Calculated properties

Task: estimate the HSE06 result for orthorhombic Sr2InGeS5 (space group Cmc21).
Answer: calculated band gap with spin-orbit coupling 0.00 eV

Q: What does HSE06 give for hexagonal ScNb4Te8 (space group P63/mmc)?
A: The calculated band gap with spin-orbit coupling is 0.00 eV.